Q: What does r2SCAN+U give for CuBe$_2$CoO$_4$ [P6$_3$/mmc]?
A: The share of the heat-carrying phonons' scattering that is by four-phonon collisions at 300 K by the Boltzmann equation in r2SCAN+U is 4.5 %.